At the the study of adsorption in HSE06+D4 (starting from r2SCAN's structures) level, the (410) facet of CaCuAs2 [Pnma, no. 62] shows a HSE06+D4 adsorption energy of hydrogen of -0.18 eV.
According to DFT-r2SCAN, MnPt5 [C2/m] has a magnetic moment per atom of 0.00 Bohr magnetons per atom.
At the DFT-r2SCAN level, the (010) surface of NdMgNi4H4 [Pmn21] shows a γ_surf of 1.20 J/m^2.
At the DFT-r2SCAN level, the (105) facet of Sr2MnZn2As2O2 [I4/mmm, no. 139] shows a γ_surf of 0.74 J/m^2.
At the r2SCAN+rVV10 level, Cu8Hg3TaSi4Te8Se8 [C2, no. 5] shows a mass per unit volume of 6.42 g/cc, a formation energy with respect to competing phases of 146 meV per atom, a cohesion energy of 3.43 eV atom⁻¹ and a density of states at the Fermi level of 0.08 per eV per atom.
According to RPBE, the (100) facet of cubic titanium disulfide has a H adsorption energy (RPBE) of -0.29 eV.
At the r2SCAN+rVV10 level, the (100) facet of rocksalt ThGe shows a work function Φ of 3.96 eV.
At the G₀W₀@r2SCAN (with r2SCAN's spin-orbit coupling added) level, HgCdTeS [Pmc2_1, no. 26] shows a computed minimum direct band gap (G0W0+SOC) of 0.57 eV and a computed G₀W₀+SOC gap difference Eg(direct) − Eg(fundamental) of 0.00 eV.